DFT results

According to SevenNet-0+D3(BJ) (machine-learned potential), In2GaAsSb2 (P3m1, No. 156) (-1.5% biaxial strain parallel to (0001)) has an atomic volume of 30.2 Å^3/atom.